Simulation summary

Crystal; System; Theory; Remark; Initial-state ΔBE(O 1s) vs. the O mean in the defect-free film [eV]; Initial-state O 1s core-level shift (CLS) from the same atom's binding energy in the pristine structure [eV]
Ga-Zn-O in the amorphous phase (Ga:Zn at. ratio 1:1); "O atom (bonded to 1 Ga and 3 Zn; 3.39 Å from the defect) at an O vacancy (charge +2; the missing O was bonded to 1 Ga and 2 Zn; nearest metals Zn at 1.9 Å, Ga at 2.4 Å, Zn at 2.4 Å, Ga at 2.7 Å and Zn at 2.8 Å)"; r²SCAN; "not checked against measurements; a learned potential made the glass; without the cell's charged background, about 0.2 eV higher per unit of positive charge; with the core hole its sign may differ"; 0.31; 0.15